Calculated properties

PtAg3 [#221] / DFT-r2SCAN / volume: 16.7 Å³/atom
MoSSe, sheet / optB88-vdW (remark: doubtful) / work function: 5.31 eV